AlTi in Cmcm, no. 63 | DFT-r2SCAN | states at the Fermi level: 0.72 per eV per atom
AlCuRu in Cmmm, no. 65 | DFT-r2SCAN | quadrupole coupling size (Al): 5.00 MHz | highest NQR line (Al): 1.33 MHz